DFT results

At the PBEsol+SOC level, the point defect Ti_Mn in orthorhombic Mn2MgO4 in Fddd (substitution level 1/8) shows a net spin magnetisation per cell of 3.001 μB, a largest local magnetic moment (spin contribution) of 4.211 μB and a maximum absolute local orbital moment of 0.003 μB.